First-principles data

r2SCAN run on Ir4Sc7La3 (C2/m, No. 12) finished: DOS(E_F) (with SOC) = 0.93 per eV per atom, E_coh with spin-orbit coupling = 5.28 eV atom⁻¹
r2SCAN run on SnFe6V (P4/mmm, No. 123) finished: imaginary part of the interband dielectric function at 0.5 eV = 54, imaginary part of the interband dielectric function at 0.75 eV = 50, imaginary part of the interband dielectric function at 1 eV = 45, imaginary part of the interband dielectric function at 1.25 eV = 31, imaginary part of the interband dielectric function at 1.5 eV = 27, imaginary part of the interband dielectric function at 2 eV = 22